DFT results

silicon [Fd-3m, no. 227], Hf substituting for Si at the 90° Shockley partial, Burgers vector 1/6⟨112⟩, line along ⟨110⟩, glide plane (111), core structure: glide set, with the double-period reconstruction, one defect per 15.4 Å of line
functional: HSE06 on r²SCAN geometries
remark: not checked against measurements
most stable charge state (at the core, Fermi level at mid-gap): 0.00 e
most stable charge state (in the bulk, Fermi level at mid-gap): 0.00 e
transition level above the bulk valence band (0/-1, at the core): 0.79 eV